rhombohedral Sb; SCAN (remark: doubtful: the k-mesh, or the interpolation on it, may be too coarse); density of states within about 0.2 eV of the Fermi energy: 0.080 states/eV per atom